Computed values

the aqueous cleavage of the Ge-O bond of GeF3-OSi(OH)3 (a cluster model of a silicate of Ge) by H2O2 (keeping its O-O bond) (3 further explicit waters, etchant at 1 mol/L, an alternative to the lowest path found, associative path) was studied in ωB97M-V/C-PCM//B3LYP-D4 (remark: this method missed its lab check; rough, as a constrained structure stands in for a saddle), where its overall free-energy barrier ΔG‡ (25 °C, largest climb from the reactants or any earlier minimum) equals 49.1 kJ mol⁻¹. A Ga atom (bonded to 4 O; 3.32 Å from the defect) at interstitial H (charge -1; as H on metal; nearest metals Ga at 1.8 Å, In at 1.9 Å, Ga at 3.1 Å, Ga at 3.3 Å and Ga at 3.3 Å) in amorphous indium gallium zinc oxide with an atomic ratio of In:Ga:Zn = 1:3:2 was studied in r²SCAN (remark: such values missed their lab check; a learned potential made the glass; usually not the lowest form at this charge; includes a lasting rearrangement of the glass), where its ⁷¹Ga quadrupole coupling constant (C_Q) equals -9.4 MHz and its EFG tensor asymmetry equals 0.33. S on Si's site next to Te on Si's site in diamond cubic Si (Fd-3m) (net spin 0 μB at charge +2 and 1 μB at charge +1) was studied in HSE (remark: such values missed their lab check), where its luminescence band width at 0 K for capture of an electron by the defect with charge +2 equals 0.06 eV and its free-to-bound emission linewidth at 0 K (hole capture in charge state +1) equals 0.07 eV. Sb_5 on clean RuO2(110) (lowest total energy among the structures sampled, no cluster-surface reaction) was studied in RPBE (remark: the same calculation in r2SCAN+rVV10 missed its lab check; the program warned about an electronic state; the slab's magnetism may be an artefact), where its energy cost of splitting off one atom as an isolated adatom equals 0.63 eV. An O atom (bonded to 3 Ga at 1.84 to 2.10 Å) (the higher in coupling of 2 such) in amorphous Ga2O3 (defect-free, quenched sample 7) was studied in HSE06 on r²SCAN geometries (remark: such values missed their lab check; a learned potential made the glass), where its electric quadrupole coupling constant C_Q of the O-17 nucleus equals 6.13 MHz. Within PBE0-D3(BJ)//ωB97X-D3(BJ), the gas-phase ligand exchange AlF3 + In(CH3)3 → Al(CH3)F2 + In(CH3)2F (remark: not checked against measurements) is found to have a ΔH_rxn at 298 K of 39.2 kJ mol⁻¹. Within r²SCAN+rVV10//rev-vdW-DF2, atomic F adlayer on the Al/Cu-terminated θ-CuAl2(101) surface (1.41 nm² surface supercell) (remark: not checked against measurements; lies above a mixture of thinner and denser layers in rev-vdW-DF2) is found to have a mean energy of formation per adsorbate from F2(g) at 4.3 per nm² of -4.44 eV. The Ga–Te complex (Ga_As–Te_As) in zinc-blende gallium monoarsenide (charge 0, spin 1/2, about Cs symmetry, nucleus: Ga with 4 Ga at 2.38 to 2.56 Å, part of the defect and with the most spin) was studied in r²SCAN on HSE06 geometries (remark: the isotropic part lacks core polarization; in a test radical the isotropic part was over 25% off the all-electron value), where its A_iso(⁶⁹Ga) equals -79.8 MHz and its ⁶⁹Ga anisotropic hyperfine parameter b (A∥ = a + 2b) equals 74.2 MHz. The band of the antisymmetric Si-C stretch of CH3 bonded to Si (mixed with the motion of the slab's own bonds; rock of CH3 bonded to Si; 2 modes per cell) at the reacting site before the step O-SiMe3* + AlMe3 → O-AlMe2* + SiMe4 (earlier: SiMe3(NMe2) binds at O-H and loses NMe2 as HNMe2) on alpha-cristobalite SiO2 (101) surface carrying 4.9 × 10¹⁴ single silanols/cm² (1.6 nm² supercell) was studied in r²SCAN+rVV10 (remark: less sure, as it couples to atoms that were held), where its fraction of the band's vibrational character from the assigned motion equals 27 %. V_O–F complex near the a-La2O3/a-SiO2 interface (z = 6.1 Å into amorphous La2O3, with z = 0 at interface 1) was studied in r²SCAN (remark: one site in one model; shallow levels aren't counted; includes a wider rearrangement of the stack), where its lowest-formation-energy charge state with the Fermi level at the valence band edge of amorphous La2O3 equals 3 e and its stable charge state with the Fermi level at the conduction band minimum of a-La2O3 equals 1 e. A Hg-for-Sn substitution (Hg_Sn) in rutile tin(IV) oxide (charge 0, spin 1, about D2h symmetry, nucleus: Sn with 6 O at 2.06 to 2.07 Å, 5.73 Å from the atom with the most spin, mean of 8 alike) was studied in HSE (remark: the isotropic part lacks core polarization), where its isotropic component of the tin-119 hyperfine tensor equals 6.95 MHz and its anisotropic ¹¹⁹Sn hyperfine coupling constant b (A∥ = a + 2b) equals -0.18 MHz. Within LAK with a full core hole on r²SCAN geometries, the mean spectrum of 8 random O atoms in amorphous In-Zn oxide (In:Zn = 1:5) (defect-free, quenched sample 1, 1 eV broadening, energy scale calibrated to ZnO's measured peak) (remark: such values missed their lab check; a learned potential made the glass) is found to have an O K-edge XANES onset energy at σ = 0.25 Mb of 531.83 eV, a center of gravity of the O K-edge absorption from 528 to 548 eV of 538.47 eV and a position of the only O K-edge absorption peak of 534.7 eV. O-vacancy defect near the interface of an amorphous La2O3 film on amorphous HfO2 (5.7 Å deep in the a-La2O3 layer measured from interface 1, bonded to 4 La) was studied in HSE (remark: one site in one model; a metastable level; the glass itself may hold the carrier; a lower electronic state wasn't relaxed; the defect moves or rebonds away from this site; not converged with the cell's size; a lower structure may be missing; this method missed its lab check), where its (+2/0) charge transition level above the a-La2O3 VBM equals 4.15 eV. a near-interface hydrogen interstitial in a-Al2O3/bixbyite-In2O3(001) (0.6 Å into the amorphous Al2O3 from interface 2, bonded to 1 O at charge +1, bonded to 2 Al at charge -1, Fermi level at the VBM of bixbyite In2O3, against H2 molecules) was studied in HISS (remark: one site in one model; not checked against measurements), where its defect formation energy in charge state +1 equals -4.08 eV and its defect formation energy in charge state 0 equals 2.42 eV. An O atom (neighbours Ga at 1.91 Å (which has 3 O), Zn at 2.06 Å (4 O), In at 2.11 Å (5 O), In at 2.34 Å (6 O); 3.21 Å from the defect) at interstitial H (charge -1; as H on metal; nearest metals Ga at 1.6 Å, Zn at 1.8 Å, In at 2.5 Å, Zn at 2.7 Å and Ga at 3.1 Å) in amorphous indium gallium zinc oxide with an atomic ratio of In:Ga:Zn = 4:1:1 was studied in HSE06 on r²SCAN geometries (remark: such values missed their lab check; a learned potential made the glass; usually not the lowest form at this charge; includes a lasting rearrangement of the glass), where its electric quadrupole coupling constant C_Q of the O-17 nucleus equals 2.76 MHz and its EFG tensor asymmetry equals 0.74. Within HSE06 ΔSCF on r²SCAN+rVV10 geometries, a surface O atom (bonded to H and 2 Al, and to Cu of the adsorbate; donating 2 H bonds to O; level with the adsorbate-free surface's top heavy atom) beside the adsorbed product of the step O-H* + [Cu(iPr-amd)]2 → O-Cu2(iPr-amd)* + HiPr-amd (iPr-amd = N,N'-diisopropylacetamidinato) on surface-hydroxylated (0001) α-Al2O3 (areal density of bridging OH = 15.3 nm⁻²) (θ = 0.73 nm⁻²) (remark: its lab check passed, but had no case like this; the product may have lower forms) is found to have an O 1s core ionization energy (relative to the vacuum level of the surface with no adsorbate, calibrated using one experimental peak) of 535.96 eV and an O 1s binding energy shift relative to the substrate peak of 1.80 eV. Within PBEsol on HSE06 geometries, the O–Sn complex (O_C–Sn_C) in diamond (carbon) (charge -1, spin 1/2, about C1 symmetry, nucleus: O with 1 C at 1.30 Å and 1 Sn at 1.84 Å, part of the defect, 1.87 Å from the atom with the most spin) is found to have a Fermi contact hyperfine coupling a_iso of ¹⁷O of -160 MHz, a uniaxial hyperfine constant b of the oxygen-17 nucleus (A∥ = a + 2b) of -11.6 MHz, a quadrupolar coupling constant χ of oxygen-17 of -8.67 MHz and a site spin magnetisation (Voronoi-cell integration) of 0.092 electrons. Within ωB97M-V/SMD//B3LYP-D4 with no outer waters, [Hf(C9H6NO)(OH)(H2O)5]²⁺ dissolved in water (dodecahedral, singlet, ligand bound by 1 phenolic O and 1 ring N; ligand, in any protonation state: 8-hydroxyquinolinate) is found to have an IAO charge on Hf of 1.73 e, an intrinsic atomic orbital charge on the 8-hydroxyquinolinate ligand of -0.31 e, an IAO charge per coordinated H2O (avg.) of 0.20 e, a partial charge on the hydroxide ligand from intrinsic atomic orbital analysis of -0.44 e and a maximum hydrogen IAO charge of 0.446 e. Within r²SCAN with HSE06 band edges, Bi on In's site in InAlP2 (P-4m2) (in the growth that favours it most, with chemical potentials relative to the elements of 0 eV for Bi and -0.76 eV for In) (remark: not checked against measurements) is found to have a formation energy at the VBM for charge state +2 of 0.17 eV, a formation energy at the VBM for charge state +1 of 0.55 eV, a formation energy at the VBM for charge state 0 of 1.50 eV and a formation energy with the Fermi level at midgap of 1.50 eV. Within LC-ωPBE-D3(BJ)/SMD//B3LYP-D4, hydrolysis of the Ge–O bond of Ge(OH)3-OSiH3 (a cluster model of SiGe oxide) in aqueous solution (in neat water with 6 additional explicit waters, associative route) (remark: this method missed its lab check) is found to have a relative free energy of the product complex (PC) at 25 °C, with the sum of the isolated reactants set to zero of 21.2 kJ mol⁻¹. a single W adatom on Cu(100) with Ta in a quarter of its top layer was studied in GGA-PBEsol (remark: the same calculation in r2SCAN+rVV10 missed its lab check on metal adatoms; a lower site may have been missed; the adatom is metastable, as it's lower once it enters or rearranges the surface; the adatom is partly embedded, or the surface buckles under it; the added element's arrangement is assumed), where its energy change on adsorbing an isolated atom on the surface (negative if bound) equals -6.913 eV. a 4-atom Ni cluster on monolayer 1T-PtSe2 (unreacted with the surface) was studied in GGA-PBEsol (remark: the same calculation in r2SCAN+rVV10 missed its lab check; rests on an intact structure that is metastable against reacting with the surface), where its energy of the non-flat (heaped or upright) geometry referenced to the flat-lying geometry equals 0.24 eV. the reaction COH* → OH* + C* on Al-terminated D023-ZrAl3(110) was studied in RPBE//rev-vdW-DF2 (remark: not checked against measurements), where its reaction energy for separately adsorbed reactants and products equals -1.98 eV. Within r²SCAN ΔSCF, a Ti atom (bonded to 5 N at 2.06 to 2.15 Å and 1 O at 2.12 Å; bonded to the added O; 2.2 Å into the electrode from the electrode's outer plane) at O on N's site (in the electrode's outer plane) in a stack of amorphous SiO2 between TiN(001) electrodes with 1.7 more O per nm² (remark: atoms' shifts narrowly missed their lab check; one small model of the interface) is found to have a Ti 2p3/2 CEBE (zero at EF, scale calibrated to one measured line) of 455.28 eV and a ΔEB(Ti 2p) relative to the electrode-interior average without the defect of 0.19 eV.